Calculated properties

(001)-oriented CsSe2V surface (space group C2/c, no. 15), 10.6 Å film
functional: r2SCAN meta-GGA
mean distance to the nearest neighbour: 2.708 Å
distance between the film's outermost nuclei: 10.05 Å
shortest distance between two atoms: 2.255 Å

(001)-oriented MoO6Rh2 surface (space group P42/mnm, no. 136), 18.0 Å film
functional: r2SCAN meta-GGA
mean distance to the nearest neighbour: 1.924 Å
distance between the film's outermost nuclei: 16.43 Å
shortest distance between two atoms: 1.799 Å

O2Zr, film, in (110) orientation,, about 7 Å thick, with S for the outermost O
functional: GGA-PBEsol
mean distance to the nearest neighbour: 2.154 Å
height between the outermost atoms: 7.236 Å
distance from a replaced site to the nearest atom of the rest of the film: 2.452 Å

SrGaAlSe4 (space group P4/nbm), (100) surface, 15.3 Å film
functional: HSE06 hybrid DFT
mean distance to the nearest neighbour: 2.517 Å
distance between the film's outermost nuclei: 14.40 Å
shortest distance between two atoms: 2.384 Å

WCr4 (space group I4/m), (110) surface, 4.6 Å film
functional: r2SCAN meta-GGA
remark: doubtful
mean distance to the nearest neighbour: 2.282 Å
shortest distance between two atoms: 2.227 Å

(010)-oriented MoSiTa surface (space group Ima2, no. 46), 9.0 Å film
functional: r2SCAN meta-GGA
mean distance to the nearest neighbour: 2.530 Å
distance between the film's outermost nuclei: 7.474 Å
shortest distance between two atoms: 2.428 Å

(110)-oriented CuHfSc surface (space group I4mm, no. 107), 6.7 Å film
functional: r2SCAN meta-GGA
mean distance to the nearest neighbour: 2.693 Å
distance between the film's outermost nuclei: 4.653 Å
shortest distance between two atoms: 2.624 Å

(001)-oriented Al2NiSr surface (space group Cmcm, no. 63), 10.7 Å film
functional: r2SCAN meta-GGA
mean distance to the nearest neighbour: 2.568 Å
distance between the film's outermost nuclei: 9.397 Å
shortest distance between two atoms: 2.383 Å

(110)-oriented CoLaP2Pd surface (space group P4/nmm, no. 129), 8.2 Å film
functional: r2SCAN meta-GGA
mean distance to the nearest neighbour: 2.432 Å
distance between the film's outermost nuclei: 6.465 Å
shortest distance between two atoms: 2.190 Å

(100)-oriented BiMgRb surface (space group P4/nmm, no. 129), 4.9 Å film
functional: HSE06 hybrid DFT
mean distance to the nearest neighbour: 3.120 Å
distance between the film's outermost nuclei: 3.389 Å
shortest distance between two atoms: 2.873 Å

(010)-oriented Co2CuRu3 surface (space group Amm2, no. 38), 3.9 Å film
functional: GGA-PBEsol
mean distance to the nearest neighbour: 2.395 Å
distance between the film's outermost nuclei: 2.612 Å
shortest distance between two atoms: 2.181 Å

CrGeTa, film, in (10-10) orientation,, about 12 Å thick (on the ordered crystal's own axes), with Nb for the outermost Ta
functional: GGA-PBEsol
mean distance to the nearest neighbour: 2.490 Å
height between the outermost atoms: 10.19 Å
distance from a replaced site to the nearest atom of the rest of the film: 2.579 Å

In5NP4 (space group R3m), (11-20) surface, 4.0 Å film
functional: r2SCAN meta-GGA
mean distance to the nearest neighbour: 2.362 Å
distance between the film's outermost nuclei: 2.727 Å
shortest distance between two atoms: 2.063 Å

(11-20)-oriented BiO3Sr surface (space group R-3, no. 148), 6.1 Å film
functional: HSE06 hybrid DFT
mean distance to the nearest neighbour: 2.122 Å
distance between the film's outermost nuclei: 5.266 Å
shortest distance between two atoms: 1.997 Å

(100)-oriented CoIr3 surface (space group Imm2, no. 44), 5.4 Å film
functional: GGA-PBEsol
mean distance to the nearest neighbour: 2.514 Å
distance between the film's outermost nuclei: 3.889 Å
shortest distance between two atoms: 2.478 Å

CsCl-type LuCd (space group Pm-3m), (110) surface, 12.8 Å film
functional: r2SCAN meta-GGA
mean distance to the nearest neighbour: 3.145 Å
distance between the film's outermost nuclei: 10.31 Å
shortest distance between two atoms: 3.140 Å

(101)-oriented BaO5PdTb2 surface (space group P4/mbm, no. 127), 4.3 Å film
functional: GGA-PBEsol
mean distance to the nearest neighbour: 2.153 Å
distance between the film's outermost nuclei: 3.108 Å
shortest distance between two atoms: 2.000 Å

VNbO4 (space group I41/a), (001) surface, 5.1 Å film
functional: r2SCAN meta-GGA
mean distance to the nearest neighbour: 1.869 Å
distance between the film's outermost nuclei: 4.335 Å
shortest distance between two atoms: 1.865 Å

(100)-oriented O3SeSr surface (space group P21/m, no. 11), 8.4 Å film
functional: r2SCAN meta-GGA
mean distance to the nearest neighbour: 1.867 Å
distance between the film's outermost nuclei: 7.126 Å
shortest distance between two atoms: 1.693 Å

Mo3V, film, in (010) orientation,, about 9 Å thick ({110} on the underlying cubic axes), with Nb for the outermost V
functional: GGA-PBEsol
mean distance to the nearest neighbour: 2.640 Å
height between the outermost atoms: 6.711 Å
distance from a replaced site to the nearest atom of the rest of the film: 2.726 Å

(010)-oriented SeTe surface (space group P212121, no. 19), 6.6 Å film
functional: GGA-PBEsol
mean distance to the nearest neighbour: 2.540 Å
distance between the film's outermost nuclei: 5.665 Å
shortest distance between two atoms: 2.471 Å

(110)-oriented CoInSc2 surface (space group P4/mmm, no. 123), 4.5 Å film
functional: r2SCAN meta-GGA
mean distance to the nearest neighbour: 2.692 Å
distance between the film's outermost nuclei: 2.404 Å
shortest distance between two atoms: 2.556 Å

(110)-oriented CoRuTaZn surface (space group F-43m, no. 216), 12.7 Å film
functional: r2SCAN meta-GGA
mean distance to the nearest neighbour: 2.532 Å
distance between the film's outermost nuclei: 11.09 Å
shortest distance between two atoms: 2.457 Å

InSSbTe2 (space group Pm, no. 6), 2D sheet, 2 layers
functional: HSE06+D3
mean distance to the nearest neighbour: 2.729 Å
height between the outermost atoms: 17.16 Å
mean spacing of the layers: 10.07 Å